Calculations on a Ga_Sn center in Ag5InSn (P4/mmm) (1 in 4) with DFT-PBEsol (remark: doubtful) yield a mean density of states in a window of roughly ±0.4 eV centred on E_F of 0.369 states/eV per atom.
With DFT-PBEsol, we obtain for an In_Mg center in CaMg2Rh (Pnma) (1 in 16) a mean density of states in a window of roughly ±0.4 eV centred on E_F of 0.496 states/eV per atom.
With DFT-r2SCAN, we obtain for a neutral O_i center in LiLuS2 (R-3m) (28-atom cell) a maximum host-atom displacement Δr_max of 0.641 angstrom.
With vdW-DF-cx, we obtain for a neutral Nb_i center in NbWV2S8 (Pmm2) (24-atom cell) a mean density of states in a window of roughly ±0.4 eV centred on E_F of 0.318 states/eV per atom, a net spin magnetic moment per cell of 0.001 μ_B and a maximum local spin moment of 0.002 μ_B.
Calculations on the (100) surface plane of Sc2Se2Te (Immm) (7.8 Å film) with DFT-r2SCAN yield an EA of 4.0 eV.
With DFT-PBEsol, we obtain for a (10-10) slab of Ni2InGa2 (about 11 Å thick (on the ordered crystal's own axes), with Al for the outermost Ga) a mean density of states in a window of roughly ±0.2 eV centred on E_F of 0.479 states/eV per atom.
Calculations on the (100) surface plane of NpAsS (P4/nmm) (7.6 Å film) with DFT-r2SCAN yield a calculated VBM–CBM gap of 0.0 eV.
With r2SCAN+D3(BJ)-ATM+SOC, we obtain for Mg2ZnS2Se (Cmc21) (remark: doubtful: it includes the strain energy of another functional's geometry) a heat of formation of -1.4 eV atom⁻¹.
Calculations on the (010) surface plane of In2MnNiO6 (P21/c) (10.6 Å film) with HSEsol yield a calculated VBM–CBM gap of 2.6 eV.
Calculations on vanadium on the tellurium site (3-fold site) in GeAs2Te4 (R-3m) (1 in 16) with sX-LDA (remark: doubtful: the moment doesn't fit the electron count, so bands are partly filled on this k-mesh) yield a calculated energy gap between occupied and unoccupied states of 0.000 eV, a net spin magnetic moment per cell of 3.591 μ_B and a maximum local spin moment of 2.755 μ_B.
Calculations on the (110) surface plane of Pt3Ag5 (P4/mmm) (5.9 Å film) with DFT-HSE06 (remark: doubtful: it includes the strain energy of another functional's geometry) yield a surface energy per unit area of 1.2 J m-2.
With DFT-r2SCAN, we obtain for a neutral v_Ni center (next to 8 Al and 4 Ni) in TiPtNi3Al5 (P1) (30-atom cell) a mean density of states in a window of roughly ±0.4 eV centred on E_F of 0.456 states/eV per atom.
Calculations on LaY4As5 (C2/m) with DFT-r2SCAN yield a volume of 26 Å3/atom.
With DFT-PBEsol, we obtain for NaBa2Ni3O6 (Fmmm) a maximum local spin moment of 0.320 μ_B.
Calculations on a 2D slab of HgPH3 (P21/m) (3 layers) with DFT-HSE06 yield a calculated VBM–CBM gap of 2.4 eV.
With HSE12s, we obtain for the (0001) surface of Au2AgZn4 (R-3m) (20.7 Å film) (remark: doubtful: it includes the strain energy of another functional's geometry) a surface energy per unit area of 0.8 J m-2.
Calculations on a sheet of PdV2S2Se4 (C2/m) (1 layer) with DFT (LDA) yield a workfunction of 5.7 eV.
With PET-OMat-S (machine-learned potential), we obtain for PtNiAgAl3 (P3m1) a lowest ω_opt(Γ) (< 0 if imaginary) of 57.16 cm⁻¹.
With HISS, we obtain for a 2D slab of YInSe3 (R3m) (3 layers) a calculated VBM–CBM gap of 0.0 eV.
Calculations on a Hg_Ga center (next to 3 Pd, 2 Pt and 6 Ti) in Ti2PtPdGa2 (P-6m2) (6.25% Hg) with DFT-r2SCAN yield a lattice parameter a of 4.411 angstrom, a c of 5.426 angstrom, a ⟨d⟩ from the doped site to its 11 NNs of 2.817 angstrom and a relative variation of the volume per atom of 0.523 %.
Calculations on a neutral Mn vacancy (site 2 of 2) in Mn2Fe2Co2GaAl (P-4m2) (32-atom cell) with DFT-PBEsol (remark: doubtful) yield a mean density of states in a window of roughly ±0.4 eV centred on E_F of 0.992 states/eV per atom, a spin polarisation in the vicinity of the Fermi level of 35.35 %, a net spin magnetic moment per cell of 25.59 μ_B and a maximum local spin moment of 2.484 μ_B.
With DFT-HSE06, we obtain for a neutral Te vacancy (next to 1 V and 2 Zr) in a sheet of ZrVTe4 (36-atom cell, from the pure elements) (remark: doubtful: it includes the strain energy of another functional's geometry) an E_form of 1.6 eV.
Calculations on the (110) surface plane of IrRhAl2 (Fm-3m) (6.3 Å film) with DFT-PBEsol yield a workfunction of 5.0 eV.
With DFT-r2SCAN, we obtain for the (100) surface plane of GdCuO3 (Pnma) (9.4 Å film) an EA of 5.5 eV.